MnP-type VAs [Pnma], (011) surface by DFT-r2SCAN → surface formation energy 1.4 J/m^2
ZrOsSi [Pnma], (112) slab by DFT-r2SCAN → surface formation energy 2.3 J/m^2
K2Si4O9 [P-1], (010) surface by DFT-r2SCAN (remark: perhaps lowered by a distortion) → surface formation energy 0.6 J/m^2
SrCuBi [P6_3/mmc], (10-13) slab by r²SCAN+rVV10 → surface formation energy 0.9 J/m^2
ZrCoCu [Imma], (101) surface by DFT-r2SCAN → surface formation energy 2.0 J/m^2
Sc3Mn4Ge4 [Immm], (001) slab by DFT-r2SCAN → surface formation energy 1.6 J/m^2
FePd5 [Cmmm], (001) slab by DFT-r2SCAN → surface formation energy 1.8 J/m^2
NiAs-type platinum monobismuthide, (10-10) slab by DFT-r2SCAN → surface formation energy 0.6 J/m^2
Ca3Ni2Ge3 [Cmcm], (010) slab, ISPIN = 1 by DFT-PBEsol → surface formation energy 0.7 J/m^2
YSc2Mg2 [Cmcm], (041) surface by DFT-PBEsol → surface formation energy 1.1 J/m^2
La11Ga20SbO48 [F222], (100) slab by DFT-r2SCAN (remark: may be polar) → surface formation energy 1.6 J/m^2
SnGeS3 [P2_1/c], (100) slab by r²SCAN+rVV10 → surface formation energy 0.2 J/m^2
TlSnTe2 [P-3m1], (10-10) surface by r²SCAN+rVV10 → surface formation energy 0.4 J/m^2
ordered In0.5Al0.5O [Pbca], (011) slab by DFT-r2SCAN → surface formation energy 0.6 J/m^2
Mn2Ga2Ge [C2/m], (11-1) surface by DFT-r2SCAN → surface formation energy 1.0 J/m^2
Bi2(SeO3)2(SeO4) [C2/c], (100) slab by DFT-r2SCAN → surface formation energy 0.4 J/m^2
YMgZn [P-62m], (21-30) slab by DFT-r2SCAN → surface formation energy 1.2 J/m^2
Th2Al3Si4 [Cmce], (021) surface by DFT-r2SCAN → surface formation energy 1.0 J/m^2
SrAl4O7 [C2/c], (100) surface by DFT-r2SCAN → surface formation energy 1.2 J/m^2
CuGeAsTe [I2_12_12_1], (112) slab by r²SCAN+rVV10 → surface formation energy 0.6 J/m^2
Cu3ScSe3 [R-3], (0001) slab by DFT-r2SCAN → surface formation energy 0.3 J/m^2
PtZnSn [F-43m], (331) slab by DFT-r2SCAN → surface formation energy 1.0 J/m^2
Co2MnAl [Fm-3m], (110) surface by DFT-r2SCAN → surface formation energy 2.4 J/m^2
Ca8Ta11SbO38 [P2], (10-1) surface by DFT-r2SCAN → surface formation energy 1.1 J/m^2
Sc12Co6In [Im-3], (100) slab by DFT-r2SCAN → surface formation energy 1.5 J/m^2
Na6GaAs3 [P2_1/c], (001) slab by r²SCAN+rVV10 → surface formation energy 0.4 J/m^2
quadruple perovskite SrCu3Sn4O12, (110) slab by DFT-r2SCAN → surface formation energy 1.5 J/m^2
Ba3Au2 [R-3], (10-11) slab by DFT-r2SCAN → surface formation energy 0.4 J/m^2
Pb2CdBr6 [P-31m], (10-12) slab by r²SCAN+rVV10 (remark: perhaps lowered by a distortion) → surface formation energy 0.2 J/m^2
La2EuO3 [P-3m1], (0001) slab by r²SCAN+rVV10 → surface formation energy 1.3 J/m^2
TiGeSi [Cmcm], (131) slab by DFT-r2SCAN → surface formation energy 1.4 J/m^2
Co8Ni3 [C2/m], (31-2) slab by DFT-r2SCAN → surface formation energy 2.3 J/m^2